Simulation summary

The (100) surface of MgNb2Si2 in P4/mbm was studied in DFT-r2SCAN, where its workfunction equals 3.93 eV.

Within DFT-HSE06, GaVO4 in Pa-3, cubic is found to have a computed E_g of 5.35 eV.

HfSnO3 in R-3, rhombohedral (carriers: holes) was studied in PBEsol, with HSE06's band energies, where its acoustic scattering fraction of the p-type resistivity ρ_ac/ρ (nearest 5%) equals 0.00 % and its density of states effective mass m*_d of holes from HSE06 bands equals 0.55 m₀.

Within DFT-r2SCAN, ScOs2B in Cmcm, orthorhombic is found to have a volume per atom of 13.2 Å^3/atom.

Al2GeTe in I-42d, tetragonal (temperature: 300) was studied in Boltzmann equation in r²SCAN+rVV10, where its directionally averaged lattice thermal conductivity κ_L at 300 K from the r2SCAN phonon BTE equals 22.42 W/(m·K), its minimum over directions of the lattice thermal conductivity κ_l at 300 K from r2SCAN Boltzmann transport equals 21.21 W/(m·K), its κ_L,max/κ_L,min at 300 K (r2SCAN, BTE) equals 1.09, its average phonon linewidth-to-frequency ratio at 300 K from the Boltzmann transport equation with r2SCAN equals 0.73 % and its off-diagonal share of the lattice thermal conductivity at 300 K from r2SCAN Boltzmann transport equals 0.72 %.

Within DFT-PBEsol, the (211) surface plane of Ba2SbO4 in I4/mmm, tetragonal is found to have an ionization potential (IP) of 3.79 eV.

alpha-CuGaO2 (temperature: 300) was studied in DFT-r2SCAN, where its c-axis κ_lat at 300 K from first-principles Boltzmann transport (r²SCAN) equals 42.15 W/(m·K).

Within Eliashberg theory (on r²SCAN's linear response, with PBEsol's spin-orbit correction), Hf4MoN2 in I4/mmm (spin-orbit: if heavy) is found to have a r2SCAN superconducting coherence length in the clean limit, including any spin-orbit correction of 10 nm, a relative width of the superconducting gap distribution on the Fermi surface in r2SCAN, with any spin-orbit coupling correction of 79 % and a r2SCAN λ⟨ω²⟩ with spin-orbit correction where applied of 518 meV².

Within r²SCAN+rVV10, chalcopyrite-type ZnSnSb2 is found to have a magnetic moment of 0.00 Bohr magnetons per atom.

Within r²SCAN+rVV10, Zn2InPSe2 in Imm2, orthorhombic is found to have an incompressibility of 67 GPa.

YNi4In3O14 in R-3m was studied in r²SCAN+U, where its magnetic moment equals 0.00 Bohr magnetons per atom.

Within r²SCAN+DMFT at 600 K, Ruddlesden–Popper Sr3V2O7 (double counting: following, bands: r2scan, kelvin: 600) is found to have a relative change in resistivity for a tenfold reduction in the assumed scattering rate of 65 %.

Co7As in P-6m2, hexagonal was studied in DFT-r2SCAN, where its magnetic moment equals 1.50 Bohr magnetons per atom.

Within Boltzmann equation in r²SCAN, CuAu-I GaAlAs2 (temperature: 300) is found to have an avg. lattice thermal conductivity (LTC) at 300 K with the r2SCAN meta-GGA of 43.4 W/(m·K), a minimum over directions of the lattice thermal conductivity κ_l at 300 K from r2SCAN Boltzmann transport of 38.94 W/(m·K), a κ_L,max/κ_L,min at 300 K (r2SCAN, BTE) of 1.17, an average phonon linewidth-to-frequency ratio at 300 K from the Boltzmann transport equation with r2SCAN of 0.33 % and an off-diagonal share of the lattice thermal conductivity at 300 K from r2SCAN Boltzmann transport of 0.06 %. When Al0.5Ga0.5As (alloy, F-43m) is measured, the thermal conductivity is 11 W/(m K) (alloy).

Li3Ti4Pt4In3Sn in R3m was studied in r²SCAN+rVV10, where its volumetric mass density equals 9.78 g/cm³, its decomposition energy (negative if stable) equals 9 meV per atom and its energy of cohesion equals 4.80 eV/atom.

Within DFT-r2SCAN, the (010) surface of Cd2TiSnO6 in P21/c is found to have a γ_surf of 1.18 J m⁻².

Within the bands' velocities (r²SCAN, with PBEsol's spin-orbit correction), Pd5Zn5Sb in P3m1 (spin-orbit: if heavy) is found to have an intraband plasma energy at the r2SCAN level of 5.08 eV.

TeSeO4 in P4_2/m, tetragonal was studied in HSE06+D3, where its magnetic moment equals 0.00 Bohr magnetons per atom.

The (10-10) surface of Rb3NaCuSiAs3 in P-6 was studied in r²SCAN+rVV10, where its γ_surf equals 0.38 J m⁻².

Within DFT-HSE06, WO2 in I4/m, tetragonal (remark: without spin-orbit coupling) is found to have a computed E_g of 0.00 eV.

Within DFT-r2SCAN, NbTcGa2Al8 in P312, trigonal (spin-orbit: if heavy) is found to have a 300 K resistivity of 8-nm-wide square nanowires from r2SCAN, corrected for spin-orbit interaction where applicable of 45.2 micro-ohm cm.

Cs4CuTa3F22 in P-1, triclinic was studied in r²SCAN+rVV10, where its magnetic moment equals 0.00 Bohr magnetons per atom.

KFeAlH6 in C2/m, monoclinic was studied in DFT-HSE06, where its computed direct gap E_g^dir equals 4.08 eV.

Within r²SCAN+U, Na3Li3Fe3(PO4)4 in I213 is found to have a volume per atom of 12.4 Å^3/atom.

Ru4Os5Ga3Al3Si9 in P-1, triclinic was studied in DFT-PBEsol, where its incompressibility equals 209 GPa.

The (101) surface of BeSnP2 in I-42d was studied in DFT-r2SCAN, where its γ_surf equals 0.97 J m⁻².

SnSiAs2 in P3m1, trigonal (carriers: holes) was studied in HSE06 with spin-orbit coupling where it matters, averaged at 300 K, over all directions, where its average effective mass of holes with the HSE06 hybrid functional equals 0.25 m₀.

Within DFT-HSE06, KNbS2 in R3m, rhombohedral is found to have a computed direct gap E_g^dir of 1.61 eV.

Within r²SCAN+rVV10 with the gap of HSE06, with independent particles, LiSnB6 in Cmce, orthorhombic is found to have a 633 nm k value of the film of 0.00 and a film n at 633 nm of 3.10.

Within DFT-r2SCAN, Hf2TiPt3Zn3 in Cmcm, orthorhombic is found to have a ΔE_f of -0.86 eV/atom.

Within r²SCAN+rVV10, CsRbSnSiTe4 in P2_1/c, monoclinic (temperature: 300) is found to have a maximum directional lattice thermal conductivity at 300 K from the Boltzmann transport equation with r2SCAN of 0.21 W/(m·K), an average LTC at 300 K excluding isotope scattering, from r2SCAN Boltzmann transport calculations of 0.19 W/(m·K), a relative weight of four-phonon processes in the scattering of heat-conducting phonons at 300 K (r2SCAN Boltzmann transport) of 18.3 %, a Λ at κ_cum/κ_L = 0.5 (r2SCAN phonon BTE, 300 K) of 4.4 nm, a κ_lat along the a axis at 300 K from the phonon Boltzmann equation in r2SCAN of 0.21 W/(m·K) and a κ_ph(300 K) parallel to b from the Peierls–Boltzmann equation at the r²SCAN level of 0.17 W/(m·K).

Within DFT-HSE06, MgZnSb4 in F222 is found to have a computed direct gap E_g^dir of 1.15 eV.